Calculated properties

According to optB88-vdW//r2SCAN+rVV10, an inhibitor layer of N,N-dimethylaniline (bound by PhNMe2 → C8H10N* + ½ H2) on clean Cu(111) (1.48 nm² surface unit cell) (remark: r2SCAN+rVV10 missed its lab check on layers' densities and losses; this layer may not form) has a ΔE per molecule added, θ = 0 → 0.7 nm⁻² of -0.26 eV and a ΔE per molecule added, θ = 0.7 → 1.3 nm⁻² of -0.24 eV.